| crystal | symmetry | method | distance to the next valence band [eV] |
|---|---|---|---|
| Rb₃AcSb₂O₆ | P3̄m1 | DFT (r2SCAN) | 0.29 |
| Sr₃GeH₂ | Cmcm | r2SCAN+rVV10 | 0.03 |
| BaPb₂(BO₃)₂ | P3̄ | r2SCAN+rVV10 | 0.19 |
| K2ZnSnSe4 | I-42m | r2SCAN+rVV10 | 0.00 |